| Compound | Space group | Case | experiment | Theory | Remark | Result |
|---|---|---|---|---|---|---|
| Sc$_4$Sr$_3$O$_9$ | R-3 | - | - | rigid-ion Morse (force field) | - | V/N 14 A^3/atom |
| In$_2$AgLiSe$_4$ | I-4 | - | - | LAK | doubtful: it includes the strain energy of another functional's geometry | ΔE$_f$ -0.8 eV per atom |
| V$_2$TaSi$_6$ | C222 | - | - | PBEsol | - | ΔE$_f$ -0.6 eV per atom |
| BeNaSb | P-6m2 | - | BeNaSb (Ni2In type, P63/mmc): density = 3.71 g/cm³ (directly measured density) | r²SCAN | - | mass density 3.579 g/cm^3; avg. NN distance r$_{NN}$ 2.724 Å; a-axis lattice constant 4.144 Å; lattice constant c 4.795 Å; avg. NN distance at the Na site (12 neighbors) 3.387 Å |
| Sn$_2$AgCo | P-3m1 | - | - | PBEsol | - | electrical resistivity at 300 K 14 μΩ·cm |
| Cu$_3$NiSc$_4$ | P4/mmm | - | - | r²SCAN | - | electrical resistivity at 300 K 21 μΩ·cm |
| MgCu2Cd | Fm-3m | - | - | PBEsol | - | DOS near E$_F$ (about ±0.2 eV) 0.269 states/eV per atom; average v$_F$ 12.54 10⁵ m/s; polycrystalline shear modulus in the Voigt-Reuss-Hill approximation 34.06 GPa; modulus of elasticity (Hill average) 91.16 GPa; C$_{11}$ 107.0 GPa; C$_{12}$ 87.52 GPa |
| AlGaSe$_3$ | R3c | - | - | HSE06 | - | calculated smallest direct gap 1.100 eV |
| PbTi$_2$Zr$_2$Sb | I4mm | - | - | r²SCAN | - | mass density 7.963 g/cm^3; avg. NN distance r$_{NN}$ 2.881 Å; a-axis lattice constant 4.008 Å; lattice constant c 15.77 Å; avg. NN distance at the Pb site (9 neighbors) 2.931 Å |
| GaCd$_2$CuSe$_4$ | I-42m | fixed CuHg$_2$GaSe$_4$ cell | - | evGW0@r2SCAN | - | calculated smallest direct gap 0.748 eV |
| MgSnO$_3$ (magnesium metastannate) | P2$_1$/m | uniaxially strained by -0.8% along [010] | - | HSE06 | - | V/N 13 A^3/atom |
| CaAg2Te2 | P-3m1 | on the lattice of SrAg2Te2 | - | mBEEF | - | calculated smallest direct gap 1.416 eV |